Simulation summary

With HSE06, we obtain for IrPSe (P2<sub>1</sub>3) a calculated lowest direct bandgap of 2.75 eV and a calculated band gap including spin-orbit coupling of 2.19 eV.
With HSE06, we obtain for Nd<sub>8</sub>(CN<sub>2</sub>)<sub>3</sub>N<sub>6</sub> (P2<sub>1</sub>/m) (remark: 4f levels left out) a calculated electronic band gap of 2.15 eV.
Calculations on HgBe<sub>4</sub>Te<sub>5</sub> (C222) with r2SCAN+rVV10 yield a magnetic moment per atom of 0.00 Bohr magnetons per atom.
Calculations on TaNi<sub>5</sub>Te<sub>2</sub> (I4/mmm) with r2SCAN+rVV10 yield a density ρ of 9.08 g cm⁻³, an energy relative to the most stable decomposition products of 87 meV atom⁻¹, a cohesive energy (E<sub>coh</sub>) of 4.93 eV atom⁻¹ and a density of states at the Fermi energy of 0.61 per eV per atom.
Calculations on pyrochlore Lu<sub>2</sub>Pt<sub>2</sub>O<sub>7</sub> with r2SCAN yield a density ρ of 11.05 g cm⁻³, an energy relative to the most stable decomposition products of -129 meV atom⁻¹ and a cohesive energy (E<sub>coh</sub>) of 5.85 eV atom⁻¹.
With r2SCAN, we obtain for a (110)-oriented Mn<sub>2</sub>AlO<sub>6</sub> surface (Pbcn) a γ<sub>surf</sub> of 0.81 J m⁻².
With r2SCAN0, we obtain for Cs<sub>8</sub>Na<sub>4</sub>La<sub>4</sub>H<sub>8</sub>OF<sub>14</sub> (Pmm2) a calculated band gap including spin-orbit coupling of 4.82 eV, a density ρ of 4.10 g cm⁻³ and an energy relative to the most stable decomposition products of 92 meV atom⁻¹.
With r2SCAN, we obtain for Sr<sub>6</sub>Cu<sub>7</sub>Mn<sub>4</sub>O<sub>10</sub>S<sub>6</sub> (Cmm2) a mean atomic volume of 14.5 Å³/atom.
Calculations on a neutral O vacancy in rhodonite (MnSiO<sub>3</sub>) (O-rich growth conditions) with r2SCAN+U yield an E<sub>f</sub> of 5.46 eV.
With the study of adsorption in HSE06+D4 (starting from r2SCAN+rVV10's structures), we obtain for a (100)-oriented ZrGe<sub>8</sub>Si<sub>3</sub>Se<sub>24</sub> surface (C2) a HSE06-D4 adsorption energy of CO of -0.21 eV.
With r2SCAN, we obtain for AlVO<sub>4</sub> (I-43d) a magnetic moment per atom of 0.00 Bohr magnetons per atom.
Calculations on TlGa<sub>2</sub>N<sub>3</sub> (Cmc2<sub>1</sub>) with r2SCAN yield a magnetic moment per atom of 0.00 Bohr magnetons per atom.
Calculations on Ta<sub>2</sub>PdTe<sub>4</sub> (P-3m1) with r2SCAN+rVV10 yield a density ρ of 9.54 g cm⁻³, an energy relative to the most stable decomposition products of 148 meV atom⁻¹, a cohesive energy (E<sub>coh</sub>) of 4.74 eV atom⁻¹ and a density of states at the Fermi energy of 0.57 per eV per atom.
With the study of adsorption in BEEF-vdW (on RPBE's structures), we obtain for a (0001)-oriented YAu<sub>3</sub>Zn<sub>2</sub> surface (P-3m1) a BEEF-vdW ensemble spread of the H* binding energy of 0.11 eV, a BEEF-vdW uncertainty in the adsorption energy of CO of 0.10 eV and a BEEF-vdW error estimate for the adsorption energy of H relative to that of CO of 0.10 eV.
Calculations on CsSc<sub>3</sub>O<sub>2</sub>N<sub>2</sub> (P2<sub>1</sub>/m) with r2SCAN+rVV10 yield an E<sub>form</sub> of -2.58 eV atom⁻¹.
Calculations on Na<sub>3</sub>Bi<sub>2</sub>O<sub>6</sub> (P2/c) with r2SCAN yield an energy relative to the most stable decomposition products of 36 meV atom⁻¹.